Calculated properties

1. TiNbVIr (F4̄3m): r2SCAN meta-GGA energy of formation -0.51 eV per atom
2. HfCuSi (Pnma): r2SCAN meta-GGA energy of formation -0.64 eV per atom
3. Co₂NiPt₉ (P4/mmm): r2SCAN meta-GGA energy of formation -0.12 eV per atom
4. Ni₁₂B₅As (Immm): r2SCAN meta-GGA energy of formation -0.23 eV per atom
5. V8Fe (I4/mmm): r2SCAN meta-GGA energy of formation -0.04 eV per atom
6. ScMn6In6 (Immm): r2SCAN meta-GGA energy of formation -0.13 eV per atom
7. FeCuAl2 (Fm-3m): r2SCAN meta-GGA energy of formation -0.23 eV per atom
8. V₂WSe₄S₂ (P3m1): r²SCAN+rVV10 energy of formation -0.85 eV per atom
9. MgV8O20 (Pm): r²SCAN+U+rVV10 energy of formation -2.34 eV per atom
10. Ag₇TaS₆ (Cm): r2SCAN meta-GGA energy of formation -0.37 eV per atom
11. C₄H₅NO₃ (P2₁2₁2₁): r²SCAN+rVV10 energy of formation -0.45 eV per atom
12. Cs₂KTl₂Br₇ (I4/mmm): r²SCAN+rVV10 energy of formation -1.34 eV per atom
13. Sc₂GaC (C2/c): r2SCAN meta-GGA energy of formation -0.62 eV per atom
14. La₃Mg₂Pt₂AuIn (Amm2): r2SCAN meta-GGA energy of formation -0.94 eV per atom
15. HfTi₂InN (P4/mmm): r2SCAN meta-GGA energy of formation -0.94 eV per atom
16. SrSnSe₂ (Pmc2₁): r²SCAN+rVV10 energy of formation -1.42 eV per atom